1. Rb2WO4 (C2/m), interstitial H: HSE (+1/-1) CTL above the VBM 4.33 eV, (+1/-1) CTL below the CBM 1.84 eV
2. HfZrO4 (Pc), vacancy of Hf next to a vacancy of O, an ordered alloy: HSE (remark: the host may rearrange around v_Hf–v_O(+2); a lower state of v_Hf–v_O(+2) may be missing; the host may rearrange around v_Hf–v_O(+1)) (+2/+1) CTL above the VBM 1.29 eV, (+2/+1) CTL below the CBM 4.29 eV
3. α-quartz germanium(IV) oxide (P3121), F–vacancy complex (F(O)–V(Ge)): PBE0 (remark: F_O–v_Ge(-3) may not be converged; F_O–v_Ge can rearrange into a lower defect) (-1/-3) CTL above the VBM 4.57 eV
4. chalcopyrite zinc germanium diphosphide, Li-on-Zn substitution (Li(Zn)): DD-RSH-CAM (0/-1) CTL above the VBM 0.03 eV, (0/-1) CTL below the CBM 1.88 eV
5. tetragonal Sr2GaTaO6 (strontium gallium tantalate) (I4/m), interstitial H (H(i)): HSE (remark: further charges may be stable) (+1/-1) CTL above the VBM 4.04 eV, (+1/-1) CTL below the CBM 1.62 eV
6. K3Ag3As2 (R-3m), Ba on K's site, site 6c at 0 0 0.41: HSE (+1/0) CTL above the VBM 1.61 eV, (+1/0) CTL below the CBM 0.03 eV
7. hexagonal O9Si3SnSr (P-6c2), Sn-on-Si antisite defect (Sn(Si)): r2SCAN with HSE06 band edges (0/-1) CTL above the VBM 4.98 eV, (0/-1) CTL below the CBM 0.75 eV, (-1/-2) CTL above the VBM 5.00 eV, (-1/-2) CTL below the CBM 0.73 eV
8. trigonal Mg2Na14Te9 (P-3), Sb-on-Te substitution (Sb(Te)), 6g (0.05, 0.69, 0.66): HSE (+3/+1) CTL above the VBM 0.25 eV, (+3/+1) CTL below the CBM 2.77 eV, (+1/0) CTL above the VBM 0.77 eV, (+1/0) CTL below the CBM 2.26 eV, (0/-1) CTL above the VBM 1.52 eV, (0/-1) CTL below the CBM 1.50 eV